LiMnSiO4 (space group P212121), ion: Li, by: vacancy, directions: 1 | r²SCAN (on a learned potential's structures, which DFT didn't relax again where its forces were small, with any size correction from that potential's own relaxations) | Li migration energy Em (vacancy mechanism): 0.27 eV